We ran r2SCAN on hexagonal GaN (P63mc) (hexagonal wurtzite, (0001)[1-100] shear superimposed on a constant hydrostatic tensile preload of 2 GPa, other stresses relaxed, stress and strain zeroed after preloading) and found that its shear stress based on instantaneous area at a shear strain γ of 35.9% is 20.9 GPa.

When the gas-phase reaction CH3CH2OH + Si(OCH3)(OSiH3)3 → Si(OH)(OSiH3)3 + CH3CH2OCH3 (second reactant: a molecular model of a methoxy group; surface modeled: silica) is calculated with transition-state theory with Eckart tunneling on PBE0-D3(BJ)//ωB97X-D3(BJ) (remark: not checked against measurements), the log10 of the high-pressure-limit rate constant (cm³ molecule⁻¹ s⁻¹) at 100 °C is -53.0, the log10 of the high-pressure-limit rate constant (cm³ molecule⁻¹ s⁻¹) at 200 °C is -45.1, the log10 of the high-pressure-limit rate constant (cm³ molecule⁻¹ s⁻¹) at 300 °C is -39.9 and the log10 of the high-pressure-limit rate constant (cm³ molecule⁻¹ s⁻¹) at 400 °C is -36.2.

We ran r2SCAN+rVV10 on the reaction [C6H6N]* + MoO2Cl2 → Cl* + [C6H6N]MoO2Cl at a full inhibitor layer of aniline (bound by aniline + OH* → C6H6N* + H2O; 3.9 per nm²), less one molecule per cell, on amorphous Ta2O5 surface bearing 4.7 OH groups per nm² (lateral cell area: 1.27 nm²) (remark: one patch of a glass that a learned potential made; the slab has a lower form) and found that its Bader partial charge on the reacting Ta atom in the transition-state structure is 2.92 e, its Bader partial charge on the reacting N atom in the transition-state structure is -1.32 e, its Bader partial charge on the reacting Mo atom in the transition-state structure is 2.48 e and its Bader partial charge on the reacting Cl atom in the transition-state structure is -0.57 e.

When the P_{i} defect in cubic RuAl (Pm-3m) is calculated with RPBE (remark: not checked against measurements; a host atom left its site as it relaxed; may not be converged with the cell's size), the E_f − E_f,min for P sites, Ru-rich limit bounded by zero native defect formation energy is 4.21 eV, the E_f − E_f,min for P sites, Al-rich limit bounded by zero native defect formation energy is 3.17 eV and the E_f − E_f,min for P sites at mid-range chemical potentials is 3.69 eV.

We ran LC-ωPBE on a Ge dangling bond (backed by three Si) near the interface of SiO2 on relaxed Si0.75Ge0.25(001) (0.5 Å into the Si0.75Ge0.25 from interface 2, total charge 0, reaction: Ge• + H2 → Ge-H + H) (remark: one path at one site in one model; the same calculation in HSE06 missed its lab check) and found that its E_IS − E(DB⁰) − E(H2, gas) is 0.03 eV, its energy at the top of the minimum-energy path relative to the unreacted neutral dangling bond and isolated H2 is 1.32 eV and its reaction energy from isolated reactants to isolated products is 1.24 eV.

We ran HSE06 on interstitial H in amorphous Ga-Zn-O with an Ga/Zn atomic ratio of 5/1 (mean over samples, Fermi level at the conduction band minimum, against ½H2) (remark: a learned potential made the glass; not checked against measurements) and found that its defect formation energy at the lowest-energy site, q = +1 is -0.34 eV and its formation energy at the most stable site in charge state -1 (hydride only at charge -1) is 0.24 eV.

We ran r2SCAN+rVV10 on a wurtzite-structured AlN(0001) thin film with zirconium-terminated ZrB2(0001) top and bottom electrodes shorted together (monodomain ferroelectric 8 cation layers thick, AlB2-type ZrB2 constrained to its in-plane lattice, abrupt interfaces) (remark: this method missed its lab check; includes any change in the interface's bonding) and found that its Δφ_Bn on switching P from pointing toward the electrode to pointing away from it is -2.14 eV, its electron barrier change ΔΦ_n upon switching, scaled to the thick-film limit (polarization away from the electrode minus toward it) is -1.99 eV and its effective screening length λ_eff is -0.065 angstrom.

When an In atom (bonded to 6 O; to 5 O without the defect; 3.83 Å from the defect) at an O vacancy holding one H (charge -1; as H on metal; the missing O was bonded to 3 Ga and 1 Zn; nearest metals Ga at 2.0 Å, Ga at 2.2 Å, Ga at 2.4 Å, Zn at 2.4 Å and Ga at 3.0 Å) in non-crystalline In–Ga–Zn oxide with [In]:[Ga]:[Zn] = 1:3:2 is calculated with r2SCAN (remark: such values missed their lab check, which had only other elements; a learned potential made the glass; it may ionize in a larger cell; metals trap two of the electrons, and in HSE06 such forms are almost never as stable as charge +1; includes a lasting rearrangement of the glass), the QCC C_Q for In-115 is 215 MHz and the asymmetry parameter of the nuclear quadrupole interaction is 0.69.